Crystal	Space group	Functional	Optical absorption per unit volume of a small spherical particle in water between 400 and 700 nm [μm²/μm³]	Optical absorption per unit volume of a small spherical particle in water between 700 and 1350 nm [μm²/μm³]
rock-salt InSe	Fm-3m	r2SCAN	7.4	26
Zn2Zr	P6_3/mmc	r2SCAN	17	6.1
ZnIrZr4	I422	r2SCAN	16	4.3
AlCuNiZr	P6_3mc	r2SCAN	11	6.7
Rh5HfCa2Si2	P4/mbm	r2SCAN	20	6.7
Zn2MgLa8	C2/m	r2SCAN	16	3.6
YRh5As2	Immm	r2SCAN	14	4.1
LaYGa6	P-6m2	r2SCAN	12	2.8
Ni4TaB2	Cmmm	r2SCAN	16	4.2
AlGa8Pt6	R-3	r2SCAN	14	8.0
AlMg2	Cmcm	r2SCAN	4.9	1.3
ReThB4	Cmmm	r2SCAN	9.3	5.2
Ta3SrSe6	P6_3/mcm	r2SCAN+rVV10	7.7	0.37
La5ZnAl4	P4/mmm	r2SCAN	13	3.4
ZrSc2N2	R-3m	r2SCAN	30	5.3
GaZnGd	P6_3/mmc	r2SCAN	17	5.6
CaRh4As3	P4/mmm	r2SCAN	17	4.4
ScHCl	R-3m	r2SCAN+rVV10	33	6.6
Ga9Pd3Yb2	C2/c	r2SCAN	10	3.2
PtCa2Sb	P2_1/m	r2SCAN+rVV10	19	6.5
In3Te	Pmmn	r2SCAN+rVV10	8.9	2.6
SnGa2Ni9	P4/mmm	r2SCAN	19	2.8
Zn9Pd3La	C2/m	r2SCAN	22	3.5
Pt2MnW	P4/mmm	r2SCAN	10	3.6